Simulation summary

1. Heusler InTiCu2: DFT (r2SCAN) enthalpy of formation -0.16 eV per atom
2. BiAuSr2 (Fm-3m, No. 225): DFT (r2SCAN) density 7.63 g/cc, energy relative to competing phases 37 meV atom⁻¹, cohesive energy (E_coh) 3.30 eV per atom